DFT results

[HSE06] BaSrAlTaO6 (space group F-43m): theoretical least direct gap = 5.20 eV, theoretical band gap with spin-orbit coupling = 5.10 eV
[G0W0 with the Wannier-Mott model (from r2SCAN)] InAl2N3 (space group Cmc2_1) (remark: with the binding by the Wannier-Mott model): theoretical optical gap by G0W0 and the Bethe-Salpeter equation = 3.81 eV, energy of the lowest direct exciton by G0W0 and the Bethe-Salpeter equation = 3.81 eV
[a learned potential, on slabs that it relaxed and DFT didn't] CsNb3O7 (space group Pnma): mean surface energy of the equilibrium shape, from slabs that a learned potential relaxed and DFT didn't = 0.59 J/m², share of the equilibrium shape on its main form of face, from slabs that a learned potential relaxed and DFT didn't = 37 %, flatness of the equilibrium shape, from slabs that a learned potential relaxed and DFT didn't = 2.04, elongation of the equilibrium shape, from slabs that a learned potential relaxed and DFT didn't = 1.1, sphericity of the equilibrium shape, from slabs that a learned potential relaxed and DFT didn't = 0.85
[HSE06] Ba2IrNbO6 (space group Fm-3m): theoretical band gap = 2.96 eV
[r2SCAN] IrPt6CuSi4 (space group P-43m): volume = 15.1 Å³ per atom
[r2SCAN] CsSc2SbTe2 (space group P-3m1), (01-12) surface: ionization energy = 3.81 eV
[r2SCAN] Sc4VC4 (space group C2/m): density = 3.89 g/cm³, energy above competing phases = 118 meV/atom, cohesive energy = 6.22 eV/atom, states at Fermi level = 0.14 per eV per atom
[r2SCAN] RbBa3Ir6O19 (space group R3): shear modulus = 48 GPa, Young's modulus = 128 GPa
[r2SCAN+rVV10] WOTe7Cl5 (space group Pcca): volume = 29.5 Å³ per atom
[r2SCAN] WTcIr2 (space group P4/mmm) (remark: the magnetic order is undecided): largest atomic moment = 0.26 μB, magnetisation = 0.05 T, size of the spin polarisation at Fermi level = 3 %, lead of parallel spins over the best other order = 0.0 meV per magnetic atom
[band alignment (HSE06, as a correction to r2SCAN+rVV10)] Sr4BiO7(001) surface (space group P2_1) (remark: about 0.9 eV less on a face of like energy): barrier for electrons from silicon by HSE06 at the most stable face = 1.90 eV
[r2SCAN+rVV10] Ag2SnTeSe2 (space group Cmc2_1): flatness of the equilibrium shape = 1.12, share of the equilibrium shape on its main form of face = 29 %, mean surface energy of the equilibrium shape = 0.34 J/m²